α-cristobalite SiO2(101) with 4.9 single silanols per nm², C atom (in C9H27N3Sn; bonded to 3 H and N; one of 6 alike) of reacted Sn(iPr)(NMe2)3 (turned into C9H27N3Sn (with H2 from the slab, on O)), coverage 0.61 per nm² | r²SCAN ΔSCF on r²SCAN+rVV10 geometries (remark: not checked against measurements; other products may be lower) | core-level C 1s binding-energy shift (relative to C bonded to 3 H and N in gaseous Sn(iPr)(NMe2)3): 0.96 eV